Compound	Space group	System	Theory	Remark	Result
the reactant complex of the gas-phase protolysis W(OH)3Cl2 + H2O → W(OH)4Cl + HCl	-	doublet	ωB97X-D3(BJ)	-	entropy with respect to the infinitely separated reactants (298 K, 1 bar) -138.6 J/(mol K); net charge of the first reactant fragment from Hirshfeld population analysis -0.21 e; net spin population on the first reactant fragment 0.98
aqueous cleavage of the Si-O bond of Si(CH=CH2)(CH3)2-OSiH3 (a cluster model of a silylated oxide or low-k film) by water (helped by H3PO4)	-	3 further explicit waters, etchant at 1 mol/L, associative path	ωB97M-V/C-PCM//B3LYP-D4	this method missed its lab check; the change with temperature is unreliable	lg(k/s⁻¹) per bond from Eyring theory at 80 °C and c(etchant) = 1 mol/L -6.1; lg(k/s⁻¹) per bond from Eyring theory at 160 °C and c(etchant) = 1 mol/L -4.5
monoclinic HfO2	P21/c	Si on Hf's site next to Sr on Hf's site, charge -1, spin 1/2, about C1 symmetry, nucleus: Hf with 7 O at 2.01 to 2.33 Å, 2.1 Å from the atom with the most spin	HSE06 hybrid DFT	this charge is never the stable one; the isotropic part lacks core polarization	isotropic component of the ¹⁷⁷Hf hyperfine tensor -11.0 MHz; ¹⁷⁷Hf anisotropic hyperfine parameter b (A∥ = a + 2b) 0.63 MHz
interstitially incorporated Rh in amorphous GeS2	-	Fermi level at mid-gap	PBEsol on r2SCAN geometries	not checked against measurements; a learned potential made the glass; no lower charge was tried; the guest binds to a flaw of the glass in some cells	thermodynamically stable charge state -1 e
the reaction SiClF3* → SiF3* + Cl* on Si-terminated tetragonal WSi2(112) precovered with 9.6 F per nm²	-	1.24 nm² cell	harmonic transition-state theory on r2SCAN+rVV10//rev-vdW-DF2	the same calculation in rev-vdW-DF2 missed its lab check on clean surfaces' barriers; the surface itself rearranges; the barrier may be too high, as the path starts above the reactants' lowest state; the layer rearranges into a higher form than its reference, and a lower one may exist; may include a further rebuilding of the surface	decadic logarithm of the forward rate coefficient in s⁻¹ at 200 °C -12.5; decadic logarithm of the forward rate coefficient in s⁻¹ at 300 °C -8.2; decadic logarithm of the forward rate coefficient in s⁻¹ at 400 °C -5.2
reaction SiH3Cl* → SiH3* + Cl* on Si-terminated CoSi2(111) precovered with 2.7 Me-amd per nm²	-	1.49 nm² cell, Me-amd: N,N'-dimethylacetamidinate	RPBE//rev-vdW-DF2	the layer has a lower arrangement that the search missed; any barrier to entering the layer is left out; the saddle is mainly another motion than the bond's breaking	transition-state energy referenced to the vapour-phase reactant 1.70 eV
surface reaction Ru(CH3NC(CH3)NCH2)(ads) → Ru(ads) + CH3NC(CH3)NCH2(ads) on RuAl(110), Al/Ru-terminated	-	-	r2SCAN+rVV10//rev-vdW-DF2	this method puts whole depositions too far uphill; the slab's lower magnetic state isn't used	reaction energy at infinite separation of the adsorbed species 0.13 eV
initially bare W(110), then modified (added O: 1.2 per nm²)	-	recoil ejection of W from the surface, kick along the outward normal to the W atom, which has 10 W-W and 1 W-O bonds to the surface and lies 1.16 Å below the highest atom, 0.85 nm² cell at 0 K, one trajectory after a recoil of 11.45 eV	r2SCAN molecular dynamics	-	height gained by the tungsten atom after 15.86 fs 0.54 Å; height gained by the tungsten atom after 33.25 fs 1.07 Å; height gained by the tungsten atom after 51.25 fs 1.57 Å; height gained by the tungsten atom after 69.25 fs 2.02 Å; height gained by the tungsten atom after 93.25 fs 2.53 Å; height gained by the tungsten atom after 120.25 fs 3.01 Å